formula	space group	system	functional	remark	result
In-Ga-Zn oxide (amorphous, 1:3:6 metal atomic ratio)	-	O atom (bonded to 2 Ga and 2 Zn; to 2 Ga and 1 Zn without the defect; 2.48 Å from the defect) at interstitial H (charge -1; as H on metal; nearest metals Ga at 1.7 Å, Zn at 1.8 Å, Ga at 2.2 Å, Ga at 2.6 Å and In at 3.5 Å)	DFT (r2SCAN)	not checked against measurements; a learned potential made the glass; usually not the lowest form at this charge; without the cell's charged background, about 0.2 eV higher per unit of positive charge; with the core hole its sign may differ	initial-state contribution to the O 1s binding energy shift from the average over O atoms in the defect-free film -0.56 eV; initial-state O 1s core-level binding energy shift relative to the same atom in the defect-free structure -0.21 eV
gas-phase formation of Nb(SiH3)Br4 and HBr from NbBr5 and SiH4 by silylation	-	-	ωB97M-V//ωB97X-D3(BJ)	not checked against measurements	enthalpy of reaction at 298 K 78.1 kJ/mol; Gibbs free energy of the products relative to the reactants at 100 °C and 1 bar 73.1 kJ/mol; Gibbs free energy of the products relative to the reactants at 200 °C and 1 bar 71.7 kJ/mol; Gibbs free energy of the products relative to the reactants at 300 °C and 1 bar 70.2 kJ/mol; Gibbs free energy of the products relative to the reactants at 400 °C and 1 bar 68.6 kJ/mol
bixbyite In2O3	Ia-3	Ge on In's site next to interstitial F, charge +1, spin 1/2, on the In site with 6 O at a mean 2.18 Å, about C1 symmetry, nucleus: In with 1 F at 2.14 Å and 6 O at 2.14 to 2.29 Å, 2.29 Å from the atom with the most spin	PBEsol on HSE06 geometries	a lower, rearranged state exists; the isotropic part lacks core polarization	isotropic part of the ¹¹⁵In hyperfine interaction -37.0 MHz; axial component of the ¹¹⁵In hyperfine tensor, (A∥ − a_iso)/2 -0.92 MHz
the gas-phase ion-pair formation e⁻ + AlMe(Me-amd) → AlMe⁺ + Me-amd⁻ + e⁻	-	Me-amd: N,N'-dimethylacetamidinato	PBE0-D3(BJ)//ωB97X-D3(BJ)	not checked against measurements	thermochemical threshold at 0 K 9.50 eV
W(110) with 5.3 Cl/nm² on the terrace	-	etch step *WO2Cl + *Cl → WO2Cl2(g) (the W is an adatom, and takes Cl from the terrace), 1.13 nm² surface cell	r2SCAN+rVV10	-	zero-point energy correction to the barrier height -0.01 eV; zero-point vibrational energy correction to the reaction energy, final state the separated products -0.02 eV
monoclinic hafnium oxide	#14	O-site F complexed with a vacant O site (F(O)–Va(O)), charge 0, spin 1/2, on the O site with 4 Hf at a mean 2.20 Å and the O site with 3 Hf at a mean 2.08 Å, about C1 symmetry, nucleus: Hf with 7 O at 2.04 to 2.27 Å, 3.57 Å from the atom with the most spin	DD-PBE0 on HSE06 geometries	-	Voronoi atomic spin population ρ 0.007 electrons
bare GaAs(110)	-	band of the Hf-Cl stretch of Cl bonded to Hf (the lower in wavenumber of 2 such; 2 modes per cell) at the reacting site after the step HfCl4 → HfCl3* + Cl*, cell area 1.4 nm²	rev-vdW-DF2	the product may have lower forms	intensity-weighted average harmonic wavenumber 355 cm⁻¹
aqueous conversion of [Ni(NO2)(H2O)4]⁺ (distorted octahedral, triplet, ligand bound by 2 O) to [Ni(NO2)(H2O)5]⁺ (octahedral, triplet, ligand bound by 1 N)	-	balanced by liquid water; ligand, in any protonation state: nitrite	LC-ωPBE-D3(BJ)/SMD//B3LYP-D4 with no outer waters	not checked against measurements	standard Gibbs free energy change at 25 °C 0.1 kJ/mol
OH-terminated amorphous Ta2O5 (4.7 OH nm⁻²)	-	reaction Hf(NMe2)4 → HfC8H24N4(H2)* (in which the surface's O-H bond parts, with what it took from the surface in brackets; Hf(NMe2)4 = tetrakis(dimethylamido)hafnium) at a full inhibitor layer of trimethoxy(propyl)silane (bound by Si(nPr)(OMe)3 + H* → SiC5H13O2* + CH4O; 1.6 per nm²), 1.27 nm² supercell	optB88-vdW//r2SCAN+rVV10	not checked against measurements; one patch of a glass that a learned potential made; the slab has a lower form; the top may be a constrained point on the way into the layer	TS energy relative to separated reactants -0.24 eV
cubic indium phosphide	#216	coherent (111) twin boundary, rotation twin, stretched equally by 2% along both in-plane directions	HSE06 on r2SCAN geometries	not checked against measurements	fault energy per unit area 11.0 mJ/m²
hexagonal Y-Ni-Al compound YNiAl	#189	r²SCAN geometry	HSE06 + Boltzmann transport with a constant relaxation time	the same calculation in r2SCAN missed its lab check on Hall coefficients for a constant mean free path; a component's sign depends on the scattering that is assumed; so anisotropic that a polycrystal's value can lie far from the mean	ordinary RH at 295 K (H ∥ a, low-field limit, negative if electron-like) 1.89 ×10⁻¹⁰ m³/C; ordinary Hall coefficient R0 in the low-field limit (T = 295 K, H ∥ c, negative for electrons) 1.08 ×10⁻¹⁰ m³/C; ordinary ⟨RH⟩ (295 K, B → 0, orientation average) 1.62 ×10⁻¹⁰ m³/C
(10-10) surface of AlN with one NH2 group bonded to each outermost aluminum and one hydrogen atom to each outermost nitrogen	-	band of the antisymmetric Al-N stretch of NH bonded to three Al (mixed with the skeletal bend at NH bonded to three Al; one mode per cell) at the reacting site after the step N-H* + Hf(NEtMe)4 → N-Hf(NEtMe)3* + HNEtMe, cell area 0.9 nm²	r2SCAN+rVV10	the product may have lower forms	mean length of the bonds involved in the stretch 1.885 angstrom
nitrogen-on-oxygen substitutional defect in amorphous indium-gallium-zinc oxide (In:Ga:Zn molar ratio of 3:1:2)	-	at an O site with original In–O bond lengths of 2.07, 2.13 and 2.15 Å	HSE06 (relaxed in HSE06)	a learned potential made the glass; not checked against measurements, and a related check on crystals missed; one site in one model; includes a lasting rearrangement of the glass	donor ionization energy (+1/0) 0.58 eV; (+1/-1) CTL above the VBM 2.26 eV; (+1/0) CTL above the VBM 1.80 eV
thermal ALD of Ru on Ru(0001) using RuO4 and HCOOH	-	doses: 10 Pa for 2 s then 100 Pa for 10 s, with 5 s purges	a mean-field microkinetic model on optB88-vdW//rev-vdW-DF2 (worse than guessing on published processes)	this model missed its lab check	lowest deposition temperature within the ALD window, scanned from 50 to 400 °C 175 °C; atomic layer deposition window, upper temperature (scanned 50–400 °C) 400 °C
Si3Ge (P-4m2) with Ga on 4.17% of the Si sites (1.5×10²¹ cm⁻³)	-	ordered alloy, periodic array of neutral dopants, site beside 2 Si and 2 Ge, at the undoped r2SCAN lattice, site symmetry mm2, no spin-orbit coupling	DFT (r2SCAN)	not checked against measurements; another form is close in energy, and other methods may prefer it	impurity potential seen by holes 0.34 eV from EV at a crystal momentum transfer of 0.81 Å⁻¹ (rms matrix element × V_cell) 100 eV Å³
a shorted capacitor of polar (Pca21) Hf0.5Zr0.5O2 (001) between Ti-ended TiC(111) electrodes	-	8 cation planes thick, ordered alloy, rock-salt TiC strained to fit the film, abrupt single-domain model, polarization counted from cubic fluorite, planes counted from the interface that the polarization points away from	r2SCAN+rVV10	not checked against measurements; the film became distorted at an interface	average cation charge from Bader analysis in cation layer 1 2.19 e; average cation charge from Bader analysis in cation layer 2 2.67 e; average cation charge from Bader analysis in cation layer 3 2.67 e; average cation charge from Bader analysis in cation layer 4 2.67 e; average cation charge from Bader analysis in cation layer 5 2.67 e; average cation charge from Bader analysis in cation layer 6 2.63 e
the gas-phase dissociative electron attachment e⁻ + SO3 → SO2⁻ + O	-	-	ωB97M-V//ωB97X-D3(BJ)	not checked against measurements	thermochemical threshold at 0 K 2.27 eV
half-Heusler MgNiBi	-	-	RPBE	not checked against measurements	λe-ph 0.281; electron–phonon transport coupling parameter 0.268; Allen-Dynes logarithmic average phonon frequency 12.9 meV
aqueous conversion of [Ti(OH)4(H2O)2] and C2H5NO2 into [Ti(C2H4NO2)(OH)3(H2O)] with elimination of 2 H2O	-	ligand, in any protonation state: glycinate	ωB97M-V/SMD//B3LYP-D4 with 12 explicit outer waters plus a DLPNO-CCSD(T) correction found without them	not checked against measurements, and ωB97M-V/SMD's mean absolute error on binding constants is 1.8 log units	logarithmic equilibrium constant log K at 25 °C 8.2
dissociative electron ionisation of isolated GaH2(NH3) (products: GaH2, NH3⁺, 2 e⁻)	-	-	B2GP-PLYP-D3(BJ)//ωB97X-D3(BJ)	not checked against measurements	thermochemical threshold at 0 K 10.75 eV
AbA BcB-stacked Janus bilayer WSSe (Se-W-S/S-W-Se)	-	site order bottom to top, uppercase = anion, E_ext = D/ε0 along +z (up), fixed ions, ΔV = V_vac(top) − V_vac(bottom), bare E_ext drop excluded	r2SCAN+rVV10	not checked against measurements	electrostatic potential step at D/ε0 = 2 V/nm 2065.9 mV
gaseous GaMe2(NiPr2)	-	name: (diisopropylamido)dimethylgallium	r2SCAN-D4//ωB97X-D3(BJ)	this method's mean absolute error is over its lab check's limit	IE_v 7.37 eV
the gas-phase dissociation GeH2F2 → GeH2F + F	-	-	B2GP-PLYP-D3(BJ)//ωB97X-D3(BJ)	not checked against measurements	D_0 5.53 eV
amorphous ternary oxide containing indium and zinc in a mole ratio of 5 to 1	-	O atom (bonded to 4 In; 3.46 Å from the defect) at interstitial H (charge -1; as H on metal; nearest metals In at 1.9 Å, In at 1.9 Å, In at 2.1 Å, In at 3.0 Å and In at 3.2 Å)	DFT (r2SCAN)	such values missed their lab check; a learned potential made the glass; usually not the lowest form at this charge	¹⁷O quadrupolar coupling constant C_Q -3.10 MHz; electric field gradient asymmetry parameter 0.87
ZrCp(NMe2)3 adsorbed on bare RuAl(110)	-	adsorbed as the whole molecule, 1.00 per square nanometre	r2SCAN+rVV10	-	E_def(surface) 0.63 eV; distortion energy of the adsorbate, E_dist,ads 1.65 eV; interaction energy of adsorbate and substrate frozen in their adsorbed geometries -5.22 eV; non-local dispersion part of the adsorption energy -1.32 eV
4H-SiC	P63mc	vacancy of C next to interstitial H, 4H polytype, charge 0, spin 1/2, on the quasi-cubic site of C, about Cs symmetry, nucleus: C with 4 Si at 1.88 to 1.91 Å, 4.82 Å from the atom with the most spin	r2SCAN on HSE06 geometries	in a test radical the isotropic part was over 25% off the all-electron value	¹³C Fermi contact term a 29.8 MHz; b(¹³C) (where A∥ = a + 2b) 3.57 MHz
the gas-phase dissociative ionization e⁻ + Mn(allyl)2 → Mn(allyl) + allyl⁺ + 2 e⁻	-	-	B2GP-PLYP-D3(BJ)//ωB97X-D3(BJ)	not checked against measurements; a ground state's spin is unsure; spin-contaminated	thermochemical threshold at 0 K 10.16 eV
amorphous In-Zn oxide (In:Zn = 1:3)	-	In atom (bonded to 5 O; 2.90 Å from the defect) at interstitial H (charge -1; as H on metal; nearest metals Zn at 1.7 Å, Zn at 1.7 Å, Zn at 2.9 Å, In at 2.9 Å and Zn at 3.1 Å)	DFT (r2SCAN)	such values missed their lab check, which had only other elements; a learned potential made the glass; usually not the lowest form at this charge	¹¹⁵In NMR quadrupolar coupling parameter C_Q 302 MHz; electric field gradient asymmetry parameter 0.76
vanadium on W's site beside C on S's site in free-standing monolayer 2H-WS2	-	-	dielectric-dependent range-separated hybrid r2SCAN	such values missed their lab check	(+1/0) CTL above the VBM 0.26 eV; donor ionization energy (+1/0) 2.66 eV; (+1/0) transition level referenced to vacuum -6.17 eV; acceptor ionization energy (0/-1) 1.26 eV; (0/-1) CTL below the CBM 1.67 eV; (0/-1) transition level referenced to vacuum -5.17 eV
otherwise clean Si(001)-2×1	-	reaction BH2* → BH* + H* (decomposition of an adsorbed fragment; the group's H moves to a surface Si atom that is three or more bonds from its site, and its B atom bonds to a surface Si atom that is two bonds from its site) at the two atoms of one dimer (Si-BH2 and Ge-H), 2.36 nm² cell	rev-vdW-DF2//r2SCAN+rVV10	not checked against measurements; the starting surface may have a lower form	reaction energy, E(products) − E(reactants) -0.88 eV
OH-terminated amorphous SiO2 (4.1 OH nm⁻²)	-	reaction O-H* + Ru(C6H6)(chd) → O-Ru(C6H6)(chd·H)* (Ru(C6H6)(chd) = (benzene)(1,3-cyclohexadiene)ruthenium) at a full inhibitor layer of bis(dimethylamino)dimethylsilane (bound by SiMe2(NMe2)2 + H* → SiC4H12N* + C2H7N; 2.1 per nm²), less one molecule per cell,, 10 Pa gas pressure, 1.45 nm² cell	transition-state theory on ωB97M-V//r2SCAN+rVV10	not checked against measurements; from a constrained structure, not a true saddle; one patch of a glass that a learned potential made; the product can fall back, so it assumes a further step that takes 1 s; the reference layer relaxed to a lower form; the slab has a lower form; with estimated vibrations	log10 of the net rate per site in s⁻¹ at 150 °C, ignoring competing reactions -15.3; log10 of the net rate per site in s⁻¹ at 250 °C, ignoring competing reactions -12.7; log10 of the net rate per site in s⁻¹ at 350 °C, ignoring competing reactions -12.0
gaseous WF2Cl3	-	name: trichlorodifluorotungsten	B2GP-PLYP-D3(BJ)//ωB97X-D3(BJ)	not checked against measurements	IE_v 8.92 eV; AIE 8.50 eV; EA_vert 2.58 eV; EA_ad 2.98 eV; first VDE of the corresponding monoanion 3.35 eV